Simulation summary

Formula & Space group & Method & Intensity reflection coefficient at 450 nm [%] & Intensity reflection coefficient at 550 nm [%] & Intensity reflection coefficient at 633 nm [%] & Intensity reflection coefficient at 650 nm [%] \\
\hline
Sc2Pt2InGa3 & Cm & r2SCAN & 50 & 52 & 54 & 54 \\